{"compound": "F at the Σ3 (112)[1-10] symmetric tilt grain boundary in fcc Ir", "system": "substituting for Ir, 5.52 solute atoms per nm²", "method": "r2SCAN + Landauer transport", "remark": "this method missed its lab check on pure metals' clean boundaries; may not be converged", "ΔγGB (specific resistance change from the clean GB) [fΩ m²]": 0.224, "AR [fΩ m²]": 0.799, "average electron reflection coefficient [%]": 61.5, "Landauer conductance per unit area [×10¹⁵ S/m²]": 0.7699}
{"compound": "Si at the Σ19 (331)[11̄0] symmetric tilt grain boundary in fcc Cu", "system": "substituting for Cu, 0.9 solute atoms per nm²", "method": "r2SCAN + Landauer transport", "remark": "this method missed its lab check on pure metals' clean boundaries; may not be converged", "ΔγGB (specific resistance change from the clean GB) [fΩ m²]": 0.005, "AR [fΩ m²]": 0.260, "average electron reflection coefficient [%]": 23.1, "Landauer conductance per unit area [×10¹⁵ S/m²]": 0.8892}